| crystal | system | method | remark | ionisation energy (from the bulk band edge, mean of both faces) [eV] |
|---|---|---|---|---|
| a free-standing (100) film of 6 cation layers cut from antipolar orthorhombic (Pbca) HfO2 | indexed on a 10.0 × 5.2 × 5.0 Å cell, bare | HSE06 on r2SCAN+rVV10 geometries | this method missed its lab check; the k-mesh can miss a band edge | 8.73 |